First-principles data

Crystal  Symmetry  Case  Method  Result
rhombohedral ordered In0.2Al0.8P0.8Sb0.2  R3m, no. 160  +3% biaxial strain in the (0001) plane  r²SCAN  harmonic mean of the directional hole effective masses 0.292 mₑ; energy relative to the unstrained structure 20.43 meV per atom; average in-plane stress (σ_xx + σ_yy)/2 (tensile > 0) 4.525 GPa
MgHg2Zn3Se6  Pmm2  -  vdW-DF-cx  harmonic mean of the directional hole effective masses 0.176 mₑ